Computed values

CoReP [Pnma, No. 62]; PW91; calculated energy gap 0.00 eV
SnSi2Ge3 [Imm2], (010) surface, 6.1 Å film, hydrogen-capped; LDA; calculated energy gap 0.94 eV
titanium orthosilicate [Pmn2₁, No. 31], (1 0 0) slab, 5.7 Å film; PBE; calculated energy gap 2.89 eV
γ''-NbNi₃ [I4/mmm, No. 139]; PBE; calculated energy gap 0.00 eV
LuTaO4 [C2/m]; HSEsol; calculated energy gap 5.29 eV
aluminium arsenide [Pa3̄, No. 205]; LDA; calculated energy gap 0.31 eV; vs experimental value: AlAs (F-43m): band gap 2.2 eV (0 K)
TaMoC2 [P-6m2], (11-20) surface, 4.4 Å film; r2SCAN; calculated energy gap 0.00 eV
quartz (silicon(IV) oxide) [P3₁21, No. 152], (0001) slab, 12.7 Å film; HSEsol; calculated energy gap 5.37 eV; vs experimental value: bulk SiO2 (quartz, P3121): band gap 9.0 eV (approximate)